{"compound": "F/NH-terminated β-Si3N4(0001) (6.0 F/nm², 6.0 NH/nm²)", "system": "etch step (*N)SiF3 + Cl(g) → *N• + SiClF3(g) (Cl• breaking the last Si-N back bond, from the Si side; once the site has reacted with 2 HF), cell area 1.50 nm²", "method": "rev-vdW-DF2//r2SCAN+rVV10", "remark": "not checked against measurements; without the halogen atom's spin-orbit coupling", "adsorption energy before reaction (negative if bound) [eV]": -0.68, "reaction energy (from the separated reactants to the separated products) [eV]": -0.19, "reaction energy (from the separated reactants to the adsorbed products, before desorption) [eV]": -0.49}
{"compound": "a Ge dangling bond (backed by two Ge and one O) near the interface of GeO2 on Ge(001)", "system": "0.9 Å into the Ge from interface 1, total charge 0, reaction: among the atoms of Ge-Cl + H2O, a step that breaks Ge-Cl and O-H and forms Ge-O, Ge-Cl, Ge-O and O-H", "method": "r2SCAN+rVV10", "remark": "one path at one site in one model; a more direct path may be much lower; may include a change elsewhere in the stack; more than one step, with one saddle converged; not checked against measurements", "forward barrier [eV]": 0.67, "reverse barrier [eV]": 0.85}
{"compound": "2H-MoTe2 (space group P63/mmc) doped with 1.6×10²¹ cm⁻³ oxygen occupying 6.25% of the tellurium sites", "system": "layered crystal in bulk form, neutral dopant superlattice, r2SCAN+rVV10 cell parameters of the undoped host, SOC excluded", "method": "TASK on r2SCAN+rVV10 geometries", "remark": "not checked against measurements", "band velocity relative to the undoped band's (corrected for the array's band folding, conduction band, at the level that one electron per dopant would reach)": 0.48, "spectral weight kept by the unfolded band (conduction band, at the level that one electron per dopant would reach) [%]": 66, "share of the band on O (conduction band, at the level that one electron per dopant would reach) [%]": 1.6, "share of the band on the replaced atom before doping (conduction band, at the level that one electron per dopant would reach) [%]": 1.0}
{"compound": "O vacancy with added H and OH near the interface of SiO2 on Si0.75Ge0.25(001) strained to Si", "system": "distance from interface 1 into the Si0.75Ge0.25: 0.3 Å", "method": "HSE", "remark": "one site in one model", "net spin moment (charge state 0) [μB]": 0.00}
{"compound": "Cl substituting for Si at the metastable form of the coincidence interface of C54 TiSi2(001) with N-terminated TiN(111)", "system": "one solute atom per 1.38 nm², matched at 7:19 surface cells, rotated by 4.2°, TiN strained by -3.1% and -3.6%, with a the shortest axis and c the longest", "method": "GGA-PBEsol", "remark": "not checked against measurements; an idealized interface, with no sites tried inside the TiN; the clean interface may be only metastable", "segregation energy from a substitutional site in bulk TiSi2 (negative if bound) (most stable site) [eV]": -1.29}
{"compound": "α-cristobalite SiO2 (101) with a trimethylsiloxy grafting density of 2.4 nm⁻² and a surface OH density of 2.4 nm⁻²", "system": "intact adsorbed Zr(NMe2)4, areal coverage of 0.61 per square nanometer", "method": "r2SCAN on r2SCAN+rVV10 geometries", "remark": "one of several forms of this termination", "shift of the vacuum level by the adsorbate (relative to the adsorbate-free surface) [eV]": 0.15}
{"compound": "wurtzite AlN", "space_group": "P6_3mc", "system": "W-on-Al substitution, charge 0, spin 3/2, about Cs symmetry, nucleus: Al with 4 N at 1.88 to 1.89 Å, 3.23 Å from the atom with the most spin", "method": "HSE", "remark": "the ground state is unsure; the isotropic part lacks core polarization", "isotropic ²⁷Al hyperfine coupling a [MHz]": 14.4, "axial ²⁷Al hyperfine coupling b (A∥ = a + 2b) [MHz]": 1.09}
{"compound": "In-Zn-O in the amorphous phase (In:Zn at. ratio 1:1)", "system": "O atom (bonded to 1 In and 3 Zn; 3.00 Å from the defect) at interstitial H (charge +1; as a hydroxyl; nearest metals In at 2.6 Å, In at 2.6 Å, In at 2.8 Å, Zn at 2.9 Å and Zn at 3.1 Å)", "method": "r²SCAN", "remark": "not checked against measurements; a learned potential made the glass; without the cell's charged background, about 0.2 eV higher per unit of positive charge; with the core hole its sign may differ", "initial-state O 1s binding-energy shift (relative to its element's mean in the defect-free film) [eV]": 0.36, "initial-state O 1s binding-energy shift (relative to the same atom without the defect) [eV]": -0.08}
{"compound": "amorphous Al2O3 on amorphous SiO2", "system": "Si atom (bonded to 3 O at 1.62 to 1.65 Å; 1.9 Å from the defect's centre; 6.4 Å into the amorphous SiO2 from the other interface) at an O vacancy (charge +1; spin moment 1 μB; 5.9 Å into the amorphous SiO2 from the interface) in a stack", "method": "HSE", "remark": "one small model of the interface", "intrinsic-atomic-orbital (IAO) charge of Si (ground state) [e]": 1.39}
{"compound": "an Al vacancy with added H near the interface of amorphous Al2O3 on amorphous InGaZnO4", "system": "1.8 Å into the amorphous Al2O3 from interface 1", "method": "HSE", "remark": "one site in one model; shallow levels aren't counted; the passivant doesn't stay bonded at the defect; its depth differs with its charge", "stable charge with the Fermi level at the VBM of amorphous InGaZnO4 [e]": 0.00, "stable charge with the Fermi level at the CBM of amorphous InGaZnO4 [e]": -2}
{"compound": "a-In–Ga–Zn–O with cation ratio In:Ga:Zn = 1:1:2", "system": "Ga atom (bonded to 4 O; 3.43 Å from the defect) at an O vacancy with one H 4.8 Å away (charge -1; as H on metal; the missing O was bonded to 1 In and 2 Zn; the metals nearest to the vacant site are In at 1.4 Å, Zn at 2.0 Å, Zn at 2.5 Å, Zn at 3.1 Å and Zn at 3.3 Å)", "method": "LAK on r2SCAN geometries", "remark": "such values missed their lab check; a learned potential made the glass; metals trap two of the electrons, and in HSE06 such forms are almost never as stable as charge +1", "quadrupole coupling C_Q of ⁷¹Ga [MHz]": 11.0}
{"compound": "aqueous GeH3-H + H2O reaction (Ge–H cleavage assisted by H3PO4)", "system": "direct reaction in 1 M etchant without forming an adduct, 3 extra explicit solvent waters", "method": "ωB97M-V/SMD//B3LYP-D4", "remark": "this method missed its lab check; the change with temperature is unreliable; ωB97M-V's barriers for Ge and SiGe are far above those from measured etch rates", "Gibbs energy barrier at 80 °C (largest rise from the reactants or any minimum reached first) [kJ/mol]": 168.1, "log10 of the Eyring rate per bond in s⁻¹ (80 °C, 1 mol/L of etchant)": -12.0, "Gibbs energy barrier at 160 °C (largest rise from the reactants or any minimum reached first) [kJ/mol]": 179.7, "log10 of the Eyring rate per bond in s⁻¹ (160 °C, 1 mol/L of etchant)": -8.7}